{"formula": "AgSc2O4H", "sg": "R-3m", "xc": "HSE06", "calculated energy gap [eV]": 4.3}
{"formula": "sphalerite-type cadmium selenide", "xc": "PBEsol, Reuss's bound at 300 K", "Reuss lower bound on the bulk modulus at T = 300 K from GGA-PBEsol [GPa]": 51.2, "observed": "CdSe (P63mc): bulk modulus = 53 GPa"}
{"formula": "Ti₄Ir₃Al", "sg": "Im-3m", "xc": "PBE", "crystal density [g/cm^3]": 10.75, "energy relative to competing phases [meV per atom]": 125, "cohesive energy [eV atom⁻¹]": 6.47, "D(E_F) [per eV per atom]": 1.46}
{"formula": "BiSbBr₂", "sg": "C2/m", "xc": "r2SCAN+D4, harmonic", "lowest zone-center optical phonon frequency from r2SCAN (imaginary modes shown as negative) [cm⁻¹]": 29, "r2SCAN wavenumber of the highest optical mode at Γ excluding the non-analytical term [cm⁻¹]": 187, "ω_min at cell-doubling q-points (r2SCAN, negative if imaginary) [cm⁻¹]": 8, "largest-magnitude imaginary frequency in the r2SCAN phonon spectrum (shown as negative, 0 if none) [cm⁻¹]": 0, "highest phonon frequency calculated with r2SCAN [cm⁻¹]": 187, "⟨ω_ph⟩ (r2SCAN) [cm⁻¹]": 93}
{"formula": "wurtzite cobalt monoxide", "xc": "r²SCAN", "formation enthalpy [eV atom⁻¹]": -1.1, "observed": "CoO (Fm-3m): formation enthalpy = -56.9 kcal/mol (298 K)"}
{"formula": "RbPd₂Bi₂", "sg": "I4/mmm", "xc": "r²SCAN", "crystal density [g/cm^3]": 8.33, "energy relative to competing phases [meV per atom]": 41, "cohesive energy [eV atom⁻¹]": 3.04, "D(E_F) [per eV per atom]": 0.52}
{"formula": "YZn₂Ge₂", "sg": "I4/mmm", "xc": "r²SCAN", "volume per atom [Å³ per atom]": 19}
{"formula": "chromium thiophosphate", "sg": "C2/m", "xc": "time-dependent LDA", "energy of the dominant peak in the electron energy-loss spectrum from time-dependent DFT [eV]": 21.1}
{"formula": "KTaWO₆", "sg": "Cm", "xc": "r²SCAN", "crystal density [g/cm^3]": 6.85, "cohesive energy [eV atom⁻¹]": 6.39}
{"formula": "silver(I) oxalate", "sg": "C2/m", "xc": "r2SCAN+D4", "frequency of the lowest-lying optical mode [cm⁻¹]": 55, "highest zone-centre vibrational frequency including the LO shift [cm⁻¹]": 1683, "total hyperbolic bandwidth [cm⁻¹]": 277, "lowest polar transverse optical phonon frequency ω_TO [cm⁻¹]": 70}
{"formula": "La2CI", "sg": "P63/mmc", "xc": "PBEsol", "volume per atom [Å³ per atom]": 26}
{"formula": "SrZnPH", "sg": "P4/nmm", "xc": "HSE06", "calculated energy gap [eV]": 1.6}
{"formula": "KNaPO3F", "sg": "P21/m", "xc": "r²SCAN", "crystal density [g/cm^3]": 2.50, "cohesive energy [eV atom⁻¹]": 4.65}
{"formula": "trilithium hexafluoroaluminate", "sg": "R-3", "xc": "PBEsol, of the electrons alone, at long wavelengths", "n": 1.425, "optical birefringence": 0.009, "observed": "Li3AlF6 (Pna21): refractive index = 1.3714"}
{"formula": "Ti₄CN₃", "sg": "R-3m", "xc": "r²SCAN", "formation enthalpy [eV atom⁻¹]": -1.7}
{"formula": "Li₇Cu₅Ta₄O₁₆", "sg": "P2", "xc": "r²SCAN", "crystal density [g/cm^3]": 6.52, "cohesive energy [eV atom⁻¹]": 5.58}
{"formula": "KCu4S3", "sg": "P4/mmm", "xc": "r²SCAN", "phonon-limited electrical resistivity at 300 K in the lowest-resistivity direction [μΩ-cm]": 59.69, "electrical resistivity anisotropy ratio (max/min)": 5.58, "phonon contribution to the resistivity at 77 K (Ziman formula, r2SCAN meta-GGA) [μΩ-cm]": 15.52, "r2SCAN relative temperature coefficient of the electron-phonon resistivity, d(ln ρ)/dT, at 300 K [% per K]": 0.35, "Drude mean free time of electrons at 300 K from the r2SCAN functional [fs]": 12.4, "r2SCAN plasma frequency [eV]": 2.19}
{"formula": "HfZr₂Ga₂", "sg": "P4/mbm", "xc": "r²SCAN", "remark": "the magnetic order is undecided", "largest atom-resolved magnetic moment [Bohr magnetons]": 0.26, "μ_0M [T]": 0.13, "Fermi-level spin polarization magnitude [%]": 20, "E(lowest non-FM order) − E(FM) [meV per magnetic atom]": 2}
{"formula": "RhTeBr", "sg": "C2/m", "xc": "HSE06", "calculated energy gap [eV]": 1.5}
{"formula": "NaSrCoH₆", "sg": "F-43m", "xc": "r²SCAN", "formation enthalpy [eV atom⁻¹]": -0.5}
{"formula": "KNi₂As", "sg": "P6₃/mmc", "xc": "r²SCAN", "net magnetic moment μ [μB/atom]": 0.0}
{"formula": "Hf₂SnO₅", "sg": "Amm2", "xc": "r²SCAN", "formation enthalpy [eV atom⁻¹]": -3.1}
{"formula": "RbTaO₂(OH)₂", "sg": "Ama2", "xc": "r²SCAN", "formation enthalpy [eV atom⁻¹]": -2.2}
{"formula": "lithium tetrachlorogallate", "sg": "I-4", "case": "gap: HSE06, wavelength: 589, thickness: 500", "xc": "r2SCAN+rVV10 with independent particles and HSE06's gap, where absorption reaches 1 per μm", "photon energy at which the absorption coefficient reaches 1 μm⁻¹ [eV]": 6.20}
{"formula": "Li₂LaSn", "sg": "Fm-3m", "xc": "PBE", "crystal density [g/cm^3]": 5.18, "energy relative to competing phases [meV per atom]": 17, "cohesive energy [eV atom⁻¹]": 3.15, "D(E_F) [per eV per atom]": 0.37}
{"formula": "BiZr₃F₁₅", "sg": "R3m", "xc": "r²SCAN", "ε_s": 15}
{"formula": "LiMgVO4", "sg": "Cmcm", "xc": "r²SCAN", "crystal density [g/cm^3]": 3.24, "energy relative to competing phases [meV per atom]": -5, "cohesive energy [eV atom⁻¹]": 5.50}
{"formula": "WS₄", "sg": "Cm", "xc": "r2SCAN+rVV10", "volume per atom [Å³ per atom]": 21}
{"formula": "CaCdSn", "sg": "P-62m", "xc": "r²SCAN", "volume per atom [Å³ per atom]": 26}
{"formula": "NaCa₃Ag₂Sb₃", "sg": "Amm2", "xc": "HSE06", "volume per atom [Å³ per atom]": 26}
{"formula": "Mg₃MnSe₄", "sg": "P-43m", "xc": "r2SCAN+rVV10", "volume per atom [Å³ per atom]": 26}
{"formula": "Zr₃Si₂", "sg": "P4/mbm", "xc": "PBEsol", "volume per atom [Å³ per atom]": 18}